Simulation summary

crystal; space group; functional; result
B20 NiSi; P213; r²SCAN; "v_F (rms) 3.48 10⁵ m/s; plasma frequency along the a axis 2.87 eV; b-axis plasma frequency 2.87 eV; plasma frequency along the c axis 2.87 eV"
monoclinic HfLaO₆ScSr; Pc, monoclinic; r²SCAN; formation energy from the elements -3.7 eV per atom
triclinic Co₁₅F₁₆O₂₄Te₈V; P1, triclinic; r2SCAN+U; bulk modulus K 81 GPa
tetragonal AsGaO₄; P-42₁m, tetragonal; r2SCAN+rVV10; magnetic moment per atom 0.0 μB/atom